PBE+rVV10L predicts that a tellurium atom occupying a phosphorus lattice site in ordered NbAs₀.₅P₀.₅ (Imm2, orthorhombic) (1 out of 9) (remark: doubtful: it includes the strain energy of another functional's geometry) has a substitution energy E_sub of 2.03 eV.